When copper(I) telluride (Cu2Te) (space group Imm2, #44) is calculated with SevenNet-l3i5 (machine-learned potential), the energy relative to the Fm-3m phase is 9.73 meV/atom.

When BaSrZr2O6 (space group Amm2) is calculated with DFT (PBEsol), the energy relative to the Fm-3m phase is -3.12 meV/atom.

When monoclinic barium bismuthate (space group C2/m, #12) is calculated with MACE-MPA-0 (machine-learned potential), the energy relative to the Fm-3m phase is -20.86 meV/atom.

When Ba2TiRuO6 (space group P4/mmm, #123) is calculated with DFT (PBEsol) (remark: doubtful: it includes the strain energy of another functional's geometry), the energy relative to the Fm-3m phase is 12.36 meV/atom.

We ran MACE-MPA-0 (machine-learned potential) on Sr2MgReS6 (space group Fm-3m) (started as I4/mmm) and found that its energy relative to the Fm-3m phase is 0.00 meV/atom.

When Ba2ZrTiO6 (space group P4mm, #99) is calculated with DFT (PBEsol), the energy relative to the Fm-3m phase is 1.94 meV/atom.

When zirconium disulfide (ZrS2) (space group Pca2_1, #29) is calculated with GFN1-xTB (tight binding), the energy relative to the Fm-3m phase is -80.43 meV/atom.

We ran PW91 on Ba2BiSbO6 (space group R-3, #148) (remark: doubtful: it includes the strain energy of another functional's geometry) and found that its energy relative to the Fm-3m phase is -11.12 meV/atom.

When sodium sulphide (Na2S) (space group P6_3/mmc, #194) is calculated with DFT (r2SCAN) (remark: doubtful: it includes the strain energy of another functional's geometry), the energy relative to the Fm-3m phase is 94.18 meV/atom.

When ZnPb3 (space group P63/mmc) is calculated with MACE-MPA-0 (machine-learned potential), the energy relative to the Fm-3m phase is -13.44 meV/atom.

When Al2Cu (space group P4/mmm, #123) is calculated with SCAN (remark: doubtful: it includes the strain energy of another functional's geometry), the energy relative to the Fm-3m phase is 156.9 meV/atom.

When tetragonal potassium hexabromostannate is calculated with DFT (PBE), the energy relative to the Fm-3m phase is -9.88 meV/atom.

We ran SCAN on tetragonal potassium hexachlorostannate (space group P4/mnc, #128) (remark: doubtful: it includes the strain energy of another functional's geometry) and found that its energy relative to the Fm-3m phase is -4.93 meV/atom.

We ran revPBE on Pb2ZrNbO6 (space group R3m, #160) (remark: doubtful: it includes the strain energy of another functional's geometry) and found that its energy relative to the Fm-3m phase is -4.38 meV/atom.

We ran WC on rubidium sulfide (Rb2S) (space group Pnma, #62) (remark: doubtful: it includes the strain energy of another functional's geometry) and found that its energy relative to the Fm-3m phase is 20.08 meV/atom.